{"formula": "NbSnS2Se2", "sg": "P-3m1", "case": "Fe substituting for Sn, 1 in 4", "xc": "HSE06 hybrid DFT", "remark": "doubtful", "spin polarisation near the Fermi level [%]": 24.84, "net spin moment of the cell [μB]": 1.256}
{"formula": "L12 TbTl₃", "case": "(1 1 1) slab, slab thickness = 5.4 Å", "xc": "DFT-LDA", "remark": "not the ground state", "spin polarisation near the Fermi level [%]": -82.36, "largest spin moment on one atom [μB]": 5.657}
{"formula": "L21 TiCo₂Sn", "case": "(1 1 0) slab, slab thickness = 6.4 Å", "xc": "DFT (PBEsol)", "remark": "doubtful", "spin polarisation near the Fermi level [%]": -0.06}
{"formula": "Mo1 Se10 Ta3 V1", "sg": "R3m", "case": "neutral v_Se center (site 2 of 10), periodic cell with 45 atoms", "xc": "r²SCAN+rVV10", "remark": "doubtful", "spin polarisation near the Fermi level [%]": -3.71, "net spin moment of the cell [μB]": 11.79}
{"formula": "NaOsOCl4", "sg": "C2/m", "case": "sheet, 1 layer", "xc": "r²SCAN+D3(BJ)", "remark": "doubtful", "spin polarisation near the Fermi level [%]": -48.57, "largest spin moment on one atom [μB]": 0.329}
{"formula": "Co₂Se₃ (cobalt(III) selenide)", "case": "(0001) thin film, about 10 Å thick, with chromium in place of the outermost cobalt", "xc": "DFT (PBEsol)", "spin polarisation near the Fermi level [%]": 3.62}
{"formula": "K2CuPbN6O12", "sg": "Fmmm", "case": "neutral Cu interstitial, 44-atom cell", "xc": "DFT (PBEsol)", "spin polarisation near the Fermi level [%]": -16.89}
{"formula": "Pd9NiIn2", "sg": "P4/mmm", "case": "Fe substituting for Pd (site 3 of 4), 1 in 18", "xc": "TM", "remark": "doubtful", "spin polarisation near the Fermi level [%]": -25.04, "net spin moment of the cell [μB]": 6.153}
{"formula": "Cu8 Fe1", "sg": "I4/mmm", "case": "(1 0 0) slab, slab thickness = 7.6 Å", "xc": "DFT (PBEsol)", "remark": "not the ground state; doubtful", "spin polarisation near the Fermi level [%]": -41.16}
{"formula": "GdTe₃ (gadolinium tritelluride)", "case": "Se_Te center (6-fold site) in a sheet, 1 of 24 replaced", "xc": "r2SCAN meta-GGA", "remark": "doubtful", "spin polarisation near the Fermi level [%]": 2.12}
{"formula": "Au1 Mn1 Zn2", "sg": "I4̄m2", "case": "(1 0 0) slab, slab thickness = 6.0 Å", "xc": "HSE12s", "remark": "doubtful", "spin polarisation near the Fermi level [%]": 5.12}
{"formula": "Rb2LiVF6", "sg": "Fm-3m", "xc": "DFT (PBEsol)", "spin polarisation near the Fermi level [%]": 100, "largest spin moment on one atom [μB]": 1.504}
{"formula": "Ti4NiZn", "sg": "P4/mmm", "case": "(110) surface, 8.4 Å film", "xc": "r2SCAN meta-GGA", "remark": "doubtful", "spin polarisation near the Fermi level [%]": -1.83}
{"formula": "Ba2 Cu1 Ir1 O6", "sg": "I4/m", "xc": "N12", "spin polarisation near the Fermi level [%]": 35.08}
{"formula": "Pd7 Pt1 Ru1", "sg": "Imm2", "xc": "vdW-DF2", "spin polarisation near the Fermi level [%]": -4.35}
{"formula": "O9 Ti5", "sg": "P1̄", "case": "As_O center (site 8 of 9), 1 of 18 replaced", "xc": "r2SCAN meta-GGA", "remark": "doubtful", "spin polarisation near the Fermi level [%]": 33.97, "net spin moment of the cell [μB]": 0.995}
{"formula": "Ag1 Pr1 Sb2", "sg": "P4/nmm", "case": "(1 0 0) slab, slab thickness = 4.3 Å", "xc": "DFT (PBEsol)", "spin polarisation near the Fermi level [%]": 76.43, "largest spin moment on one atom [μB]": 2.205}
{"formula": "Ta2Ni9Al", "sg": "P4/mmm", "case": "Mn substituting for Ta, 1 in 8", "xc": "DFT (PBEsol)", "spin polarisation near the Fermi level [%]": 2.27, "net spin moment of the cell [μB]": 5.051, "largest spin moment on one atom [μB]": 3.655}
{"formula": "H16 Mg7 Ti1", "sg": "Fm3̄m", "case": "neutral Tiᵢ center, periodic cell with 24 atoms", "xc": "BLYP", "remark": "doubtful", "spin polarisation near the Fermi level [%]": 13.17}
{"formula": "In4 Ir1 Sc5", "sg": "P4/mmm", "case": "(1 1 0) slab, slab thickness = 8.9 Å", "xc": "r2SCAN meta-GGA", "spin polarisation near the Fermi level [%]": 1.59}
{"formula": "Al1 Mn8 Ti3", "sg": "P3m1", "case": "neutral V_Mn center (site 1 of 4), periodic cell with 36 atoms", "xc": "r2SCAN meta-GGA", "remark": "doubtful", "spin polarisation near the Fermi level [%]": 18.62, "largest spin moment on one atom [μB]": 2.722}
{"formula": "Ni5 Sn1", "sg": "R32", "case": "Co_Ni center (next to 9 Ni and 3 Sn), 1 of 20 replaced", "xc": "DFT (PBEsol)", "spin polarisation near the Fermi level [%]": -19.50, "net spin moment of the cell [μB]": 3.788, "largest spin moment on one atom [μB]": 1.301}
{"formula": "perovskite strontium ferrate(IV)", "case": "Al_Fe center, 1 of 8 replaced", "xc": "DFT-LDA", "remark": "doubtful", "spin polarisation near the Fermi level [%]": -35.02}
{"formula": "Co5 Ir1 Sc6", "sg": "Cmmm", "case": "(0 1 0) slab, slab thickness = 13.1 Å", "xc": "r2SCAN meta-GGA", "remark": "doubtful", "spin polarisation near the Fermi level [%]": -15.81}
{"formula": "antiperovskite MgCo₃C", "case": "Pb_Mg center, 1 of 8 replaced", "xc": "optPBE-vdW", "spin polarisation near the Fermi level [%]": -18.72, "largest spin moment on one atom [μB]": 0.340}
{"formula": "Al4 Fe5 Si1", "sg": "P4/mmm", "case": "(1 1 0) slab, slab thickness = 4.0 Å", "xc": "DFT (PBEsol)", "spin polarisation near the Fermi level [%]": -50.87, "largest spin moment on one atom [μB]": 2.054}
{"formula": "In4 Pd3 Pt1", "sg": "R3", "case": "Co_Pd center, 1 of 12 replaced", "xc": "r2SCAN meta-GGA", "spin polarisation near the Fermi level [%]": -9.69, "net spin moment of the cell [μB]": 1.823, "largest spin moment on one atom [μB]": 1.802}
{"formula": "Nb2 S8 V1 W1", "sg": "Pmm2", "case": "neutral v_Nb center (site 2 of 2), periodic cell with 24 atoms", "xc": "r²SCAN+D3(BJ)", "remark": "doubtful: the cell, or its vacuum, may be too small for this result", "spin polarisation near the Fermi level [%]": -18.09}
{"formula": "Co2 Cu3 Ni1", "sg": "P3m1", "case": "(112̄0) slab, slab thickness = 4.9 Å", "xc": "DFT (PBEsol)", "remark": "doubtful", "spin polarisation near the Fermi level [%]": -68.70}
{"formula": "O12 Ru2 Tb3 Y2", "sg": "C2/m", "xc": "HLE17", "spin polarisation near the Fermi level [%]": -75.70, "largest spin moment on one atom [μB]": 5.672}
{"formula": "Al8 Fe1 Rh2", "sg": "Immm", "case": "(0 0 1) slab, slab thickness = 5.3 Å", "xc": "DFT (PBEsol)", "remark": "not the ground state; doubtful", "spin polarisation near the Fermi level [%]": 14.64}
{"formula": "inverse Heusler Mn2CoGe", "sg": "F-43m", "case": "(110) surface, 6.0 Å film", "xc": "r2SCAN meta-GGA", "remark": "doubtful: the run may have ended in a false, metastable or unconverged electronic or spin state", "spin polarisation near the Fermi level [%]": -13.41}